Computed values

HISS run on (Sn_Ga + F) near the a-SiO₂/a-InGaZnO₄ interface (model 2), d_int = 2.5 Å (in a-InGaZnO₄, from interface #1) (remark: one site in one model; shallow levels aren't counted; includes a wider rearrangement of the stack; its depth differs with its charge) finished: stable charge with the Fermi level at the VBM of amorphous InGaZnO4 = 2 e, stable charge with the Fermi level at the CBM of amorphous InGaZnO4 = 0.00 e